[PBEsol+DMFT] Pt-Zn compound Pt3Zn2, (0001) surface slab, approximately 11 Å thick, {111} in cubic notation, with rhodium replacing the outermost platinum: largest lasting moment of a d shell in the paramagnet = 0.145 μB, largest instantaneous moment of a d shell = 1.188 μB, mass enhancement of the quasiparticles = 1.261
[DD-r²SCANH] calcium magnesium sulfide Ca2MgS3 (P-3m1, No. 164), lithium on the magnesium site (Li_Mg), 1 out of 4: computed gap between filled and empty levels = 0.000 eV